{"formula": "the gas-phase silylation SiH2Cl2 + Si2H6 → SiH3SiHCl2 + SiH4", "xc": "r2SCAN-D4//ωB97X-D3(BJ)", "remark": "not checked against measurements", "activation enthalpy at 298 K relative to the separated reactants on the singlet surface [kJ mol⁻¹]": 230.5}
{"formula": "gas-phase reaction Si(CH3)2(N(CH3)2)2 + C6H5OH → Si(CH3)2(OC6H5)(N(CH3)2) + HN(CH3)2", "case": "second reactant: a molecular model of a phenolic hydroxyl; surface modeled: an oxidised carbon mask, or a resist", "xc": "PBE0-D3(BJ)//ωB97X-D3(BJ)", "remark": "not checked against measurements; part of the path wasn't followed, so the barrier may be higher", "activation enthalpy at 298 K relative to the separated reactants on the singlet surface [kJ mol⁻¹]": 45.7}
{"formula": "the gas-phase reaction (CH3)2NNH2 → CH3NCH2 + NH3", "xc": "rev-vdW-DF2//PBE0-D3(BJ)", "remark": "the same calculation in ωB97M-V missed its lab check on main-group barriers", "activation enthalpy of an individual reaction step at 298 K [kJ mol⁻¹]": 267.3}
{"formula": "gas-phase reaction Ga(NMe2)3 + H2S → Ga(NMe2)2(SH) + HNMe2", "xc": "ωB97M-V//PBE0-D3(BJ)", "remark": "not checked against measurements; the reactants first form a complex; the barrier from the reactants' complex may be much higher", "single-step enthalpy barrier at 298 K from separated reactants [kJ mol⁻¹]": -1.1, "one-step free-energy barrier at T = 298 K and p = 1 bar, measured from the isolated reactants [kJ mol⁻¹]": 45, "one-step free-energy barrier at T = 500 K and p = 1 bar, measured from the isolated reactants [kJ mol⁻¹]": 76, "one-step free-energy barrier at T = 700 K and p = 1 bar, measured from the isolated reactants [kJ mol⁻¹]": 107}
{"formula": "gas-phase reaction In(OiPr)3 + H2O → In(OH)(OiPr)2 + iPrOH", "xc": "CCSD(T)//PBE0-D3(BJ)", "remark": "not checked against measurements; the saddle lies below the separated products; the reactants first form a complex; the barrier from the reactants' complex may be much higher", "single-step enthalpy barrier at 298 K from separated reactants [kJ mol⁻¹]": -47.6}
{"formula": "gas-phase reaction Fe(iPr-amd)3 + H2O → Fe(OH)(iPr-amd)2 + HiPr-amd", "case": "iPr-amd: N,N'-diisopropylacetamidinato", "xc": "ωB97M(2)//PBE0-D3(BJ)", "remark": "not checked against measurements; a ground state's spin is unsure; the barrier from the reactants' complex may be much higher", "single-step enthalpy barrier at 298 K from separated reactants [kJ mol⁻¹]": 35.2}
{"formula": "gas-phase reaction Ga(NiPr2)3 → GaH(NiPr2)2 + iPrN=CMe2", "xc": "r2SCAN-D4//PBE0-D3(BJ)", "remark": "not checked against measurements", "single-step barrier height in enthalpy at 298 K [kJ mol⁻¹]": 135.5}
{"formula": "gas-phase reaction AsH2(vinyl) → AsH3 + C2H2", "xc": "r2SCAN-D4//PBE0-D3(BJ)", "remark": "not checked against measurements", "single-step barrier height in enthalpy at 298 K [kJ mol⁻¹]": 347.6}
{"formula": "gas-phase reaction Ru(CH2CHCH2)2(cod) → Ru(cod) + CH2CHCH2CH2CHCH2", "case": "cod: 1,5-cyclooctadiene", "xc": "ωB97M-V//PBE0-D3(BJ)", "remark": "this method missed its lab check on main-group barriers; the saddle lies below the separated products", "activation enthalpy of an individual reaction step at 298 K [kJ mol⁻¹]": 243.6}
{"formula": "oxidative addition Ru(CO)4(g) + CH3CH2I(g) → Ru(C2H5)I(CO)4(g)", "xc": "ωB97M-V//ωB97X-D3(BJ)", "remark": "this method missed its lab check on activation energies; backside and radical paths weren't searched", "activation enthalpy at 298 K relative to the separated reactants on the singlet surface [kJ mol⁻¹]": 59.5}
{"formula": "gas-phase reaction Al(EtCp)(CH3)2 → Al(cyclo[C(CH2CH2)CHCHCHCH])(CH3) + CH4", "xc": "PBE0-D3(BJ)", "remark": "the same calculation in ωB97M-V missed its lab check on main-group barriers", "activation enthalpy of an individual reaction step at 298 K [kJ mol⁻¹]": 192.1, "Eyring activation entropy at 298 K and 1 bar (single step) [J/(mol K)]": -24}
{"formula": "the gas-phase reaction TaEt5 + H2O → TaEt4(OH) + C2H6", "xc": "PBE0-D3(BJ)", "remark": "not checked against measurements; the barrier from the reactants' complex may be much higher", "single-step enthalpy barrier at 298 K from separated reactants [kJ mol⁻¹]": 13.8, "entropic term ΔS‡ of the one-step barrier at 298 K and 1 bar, measured from separated reactants [J/(mol K)]": -157}
{"formula": "gas-phase reaction Ru(dmbd)(CO)2 + C6H5OH → RuH(OC6H5)(dmbd)(CO)2", "case": "second reactant: a molecular model of a phenolic hydroxyl; surface modeled: an oxidised carbon mask, or a resist; dmbd: 2,3-dimethylbutadiene", "xc": "PW6B95-D3(BJ)//ωB97X-D3(BJ)", "remark": "not checked against measurements; part of the path wasn't followed, so the barrier may be higher", "activation enthalpy at 298 K relative to the separated reactants on the singlet surface [kJ mol⁻¹]": 80.7}
{"formula": "gas-phase reaction TiEtCl3 → TiHCl3 + C2H4", "xc": "r2SCAN-D4//PBE0-D3(BJ)", "remark": "not checked against measurements; the saddle lies below the separated products", "single-step barrier height in enthalpy at 298 K [kJ mol⁻¹]": 143.4}
{"formula": "gas-phase reaction Al(CH3CH(CH2)CH3)2(acac) → AlH(CH3CH(CH2)CH3)(acac) + CH3C(CH2)CH3", "case": "acac: acetylacetonate", "xc": "r2SCAN+rVV10//PBE0-D3(BJ)", "remark": "the same calculation in ωB97M-V missed its lab check on main-group barriers", "activation enthalpy of an individual reaction step at 298 K [kJ mol⁻¹]": 183.6}
{"formula": "gas-phase reaction IrCl(CO)2 + H2 → IrH(CO)2 + HCl", "xc": "ωB97M-V//PBE0-D3(BJ)", "remark": "not checked against measurements; the saddle lies below the separated products; oxidative addition wasn't searched", "single-step enthalpy barrier at 298 K from separated reactants [kJ mol⁻¹]": 33.1, "one-step free-energy barrier at T = 298 K and p = 1 bar, measured from the isolated reactants [kJ mol⁻¹]": 65, "one-step free-energy barrier at T = 500 K and p = 1 bar, measured from the isolated reactants [kJ mol⁻¹]": 87, "one-step free-energy barrier at T = 700 K and p = 1 bar, measured from the isolated reactants [kJ mol⁻¹]": 110}
{"formula": "gas-phase reaction ZrCl3(OEt) → ZrHCl3 + MeCHO", "xc": "ωB97M-V//PBE0-D3(BJ)", "remark": "not checked against measurements; the saddle lies below the separated products", "single-step barrier height in enthalpy at 298 K [kJ mol⁻¹]": 209.1, "single-step Gibbs free energy barrier at 298 K and 1 bar [kJ mol⁻¹]": 210, "single-step Gibbs free energy barrier at 500 K and 1 bar [kJ mol⁻¹]": 209, "single-step Gibbs free energy barrier at 700 K and 1 bar [kJ mol⁻¹]": 208}
{"formula": "gas-phase ligand exchange MoH2Cp2 + SiH2Cl2 → MoHCp2Cl + SiH3Cl", "xc": "r2SCAN-D4//ωB97X-D3(BJ)", "remark": "not checked against measurements", "activation enthalpy at 298 K relative to the separated reactants on the singlet surface [kJ mol⁻¹]": 126.0}
{"formula": "gas-phase reaction Sn(NMe2)4 → SnH(NMe2)3 + MeN=CH2", "xc": "ωB97M-V//PBE0-D3(BJ)", "remark": "not checked against measurements", "single-step barrier height in enthalpy at 298 K [kJ mol⁻¹]": 230.5, "single-step Gibbs free energy barrier at 298 K and 1 bar [kJ mol⁻¹]": 228, "single-step Gibbs free energy barrier at 500 K and 1 bar [kJ mol⁻¹]": 226, "single-step Gibbs free energy barrier at 700 K and 1 bar [kJ mol⁻¹]": 223}
{"formula": "insertion channel of the gas-phase SiHCl + SiH(CH3)3 reaction leading to CH3Si(CH3)2SiH2Cl", "xc": "PBE0-D3(BJ)//ωB97X-D3(BJ)", "remark": "the same calculation in ωB97M-V missed its lab check on activation energies", "activation enthalpy at 298 K relative to the separated reactants on the singlet surface [kJ mol⁻¹]": -40.3}
{"formula": "the gas-phase ligand exchange Mo(CH2CHCH2)Cp(CO)2 + Si2H6 → MoHCp(CO)2 + CH2CHCH2SiH2SiH3", "xc": "ωB97M-V//ωB97X-D3(BJ)", "remark": "not checked against measurements", "activation enthalpy at 298 K relative to the separated reactants on the singlet surface [kJ mol⁻¹]": 160.9}
{"formula": "gas-phase abstraction Ru(Me-amd)2(CO)2 + H → Ru(CH3NC(CH2)NCH3)(Me-amd)(CO)2 + H2", "case": "Me-amd: N,N'-dimethylacetamidinate", "xc": "ωB97M-V//ωB97X-D3(BJ)", "remark": "this method missed its lab check on activation energies", "activation enthalpy ΔH‡ at 298 K for the doublet pathway from isolated reactants [kJ mol⁻¹]": 31.5}
{"formula": "the gas-phase abstraction Co(tmeda)Cl2 + H → Co(tmeda)Cl + HCl", "case": "tmeda: tetramethylethylenediamine", "xc": "PBE0-D3(BJ)//ωB97X-D3(BJ)", "remark": "the same calculation in ωB97M-V missed its lab check on activation energies; the saddle lies below the separated products", "ΔH‡(298 K) relative to separated reactants on the triplet surface [kJ mol⁻¹]": -50.3}
{"formula": "the gas-phase reaction InH2(NEtMe) → InH2(NHMe) + C2H4", "xc": "ωB97M(2)//PBE0-D3(BJ)", "remark": "not checked against measurements", "single-step barrier height in enthalpy at 298 K [kJ mol⁻¹]": 279.8}
{"formula": "gas-phase reaction Li(iPr-amd) + H2O → Li(OH) + HiPr-amd", "case": "iPr-amd: N,N'-diisopropylacetamidinato", "xc": "PBE0-D3(BJ)", "remark": "not checked against measurements; the saddle lies below the separated products; the reactants first form a complex; the barrier from the reactants' complex may be much higher", "single-step enthalpy barrier at 298 K from separated reactants [kJ mol⁻¹]": -70.1, "entropic term ΔS‡ of the one-step barrier at 298 K and 1 bar, measured from separated reactants [J/(mol K)]": -158}
{"formula": "the gas-phase reaction Sn(NMe2)4 + HF → SnF(NMe2)3 + HNMe2", "xc": "ωB97M-V//PBE0-D3(BJ)", "remark": "not checked against measurements; the reactants first form a complex; the barrier from the reactants' complex may be much higher", "single-step enthalpy barrier at 298 K from separated reactants [kJ mol⁻¹]": -55.1, "one-step free-energy barrier at T = 298 K and p = 1 bar, measured from the isolated reactants [kJ mol⁻¹]": -14, "one-step free-energy barrier at T = 500 K and p = 1 bar, measured from the isolated reactants [kJ mol⁻¹]": 14, "one-step free-energy barrier at T = 700 K and p = 1 bar, measured from the isolated reactants [kJ mol⁻¹]": 42}
{"formula": "the gas-phase reaction ZrCl3(NHiPr) → ZrCl3(NH2) + propene", "xc": "ωB97M-V//PBE0-D3(BJ)", "remark": "not checked against measurements", "single-step barrier height in enthalpy at 298 K [kJ mol⁻¹]": 283.0, "single-step Gibbs free energy barrier at 298 K and 1 bar [kJ mol⁻¹]": 280, "single-step Gibbs free energy barrier at 500 K and 1 bar [kJ mol⁻¹]": 277, "single-step Gibbs free energy barrier at 700 K and 1 bar [kJ mol⁻¹]": 274}
{"formula": "gas-phase reaction Ir(EtCp)(cod) → IrH(cod) + cyclo[C(CHCH3)CHCHCHCH]", "case": "cod: 1,5-cyclooctadiene", "xc": "optB88-vdW//PBE0-D3(BJ)", "remark": "the same calculation in ωB97M-V missed its lab check on main-group barriers; the saddle lies below the separated products", "activation enthalpy of an individual reaction step at 298 K [kJ mol⁻¹]": 288.7}
{"formula": "the gas-phase reaction Hf(CH3O)(MeCp)2(CH3) → Hf(HCHO)(MeCp)2 + CH4", "xc": "r2SCAN+rVV10//PBE0-D3(BJ)", "remark": "the same calculation in ωB97M-V missed its lab check on main-group barriers", "activation enthalpy of an individual reaction step at 298 K [kJ mol⁻¹]": 139.1}
{"formula": "formation of WOCl3 and CH3Cl from WOCl4 and CH3 via gas-phase abstraction", "xc": "PBE0-D3(BJ)//ωB97X-D3(BJ)", "remark": "the same calculation in ωB97M-V missed its lab check on activation energies; strong spin-orbit coupling is left out", "activation enthalpy ΔH‡ at 298 K for the doublet pathway from isolated reactants [kJ mol⁻¹]": -3.8}
{"formula": "gas-phase reaction cyclo[CH2CH2CH2CH2CH2CH2] → cyclo[CH2CH2CH2CH2CHCH] + H2", "xc": "optB88-vdW//ωB97M-V", "remark": "the same calculation in ωB97M-V missed its lab check on main-group barriers", "activation enthalpy of an individual reaction step at 298 K [kJ mol⁻¹]": 460.3}
{"formula": "gas-phase reaction Ru(C2H5)Cp(CO) + Si(OH)(NH2)3 → RuH(OSi(NH2)3)(C2H5)Cp(CO)", "case": "second reactant: a molecular model of a silanol on nitride; surface modeled: silicon nitride", "xc": "ωB97M-V//ωB97X-D3(BJ)", "remark": "not checked against measurements", "activation enthalpy at 298 K relative to the separated reactants on the singlet surface [kJ mol⁻¹]": 86.4}